Simulation summary

| Compound | Symmetry | Method | Signed inversion gap at the G0W0 level (negative when bands are inverted) [eV] | Energy margin of the class assignment at the G0W0 level [eV] |
|---|---|---|---|---|
| trigonal GST225 | - | G0W0@HSE06 with spin-orbit coupling | -0.64 | 0.64 |
| SnCd₂Se₄ | I4̄ | G0W0@HSE06 with spin-orbit coupling | 2.05 | 2.05 |